Computed values

1. trigonal RbInW2O8 (#164): DFT (r2SCAN) mean electron effective mass 5.90 m_e
2. Rb3Nd2TmTe6 (C2/m): r2SCAN+rVV10 mean electron effective mass 0.51 m_e